Calculated properties

oxygen-deficient Mg-doped rutile TiO₂ (1 Ti-site Mg and 1 O vacancy in 8 f.u.), lowest-energy arrangement considered, (101) film with in-plane lattice parameters fixed to those of MoO₂, SG P1 / r2SCAN+rVV10 (remark: not checked against measurements; for one orientation of the dopants) / effective coordination number of Ti: 5.1 / largest displacement of Ti from its ideal site: 0.44 Å / largest displacement of O from its ideal site: 0.19 Å
SrTiO₃ (perovskite, 8 f.u. cell, 1 Ga in place of Ti, 1 F in place of O), cell relaxed to zero stress, most favorable configuration found, in space group Pm / r2SCAN+rVV10 (remark: not checked against measurements; its symmetry isn't settled) / effective coordination number of Ti: 5.9 / largest displacement of Ti from its ideal site: 0.16 Å / mean bond length of Ga: 1.960 Å / shortest bond of Ga: 1.918 Å / effective coordination number of Ga: 5.9 / largest displacement of Ga from its ideal site: 0.06 Å